Computed values

- rutile GeO2 (P42/mnm) with Zr on 2.08% of the Ge sites (7.5×10²⁰ cm⁻³), periodic array of neutral dopants, at the undoped r2SCAN lattice, no spin-orbit coupling: TASK on r2SCAN geometries (remark: not checked against measurements) mean energy of the third-lowest Zr d level in the conduction band (above the valence band edge) 6.22 eV, bottom of the third-lowest Zr d level in the conduction band (above the valence band edge) 6.17 eV, top of the third-lowest Zr d level in the conduction band (above the valence band edge) 6.26 eV, filling of the third-lowest Zr d level in the conduction band 0.0 %, share on Zr of the third-lowest Zr d level in the conduction band 72 %